Simulation summary

At the MACE-MPA-0 (machine-learned potential) level, TaGeSi (P3₂12, #153) ((112̄0)-plane biaxial strain: +2%) shows a volume of 15.7 Å3/atom.